Calculated properties

Formula  Space group  System  Theory  Remark  Result
Fe  -  (111) film, about 8 Å thick, with Co for the outermost Fe  DFT-PBEsol  doubtful  mean density of states in a window of roughly ±0.2 eV centred on E_F 1.628 states/eV per atom; spin polarization ratio near the Fermi energy -20.80 %; largest local magnetic moment (spin contribution) 1.779 μ_B
monoclinic In3P2As  No. 8  -  DFT-PBEsol  -  a-axis lattice constant 15.55 angstrom; unit cell dimension b 4.192 angstrom; unit cell dimension c 9.997 angstrom; mass per unit volume 5.095 g/cm^3; average nearest-neighbour interatomic distance 2.555 angstrom; lattice angle β of the conventional cell 105.7 °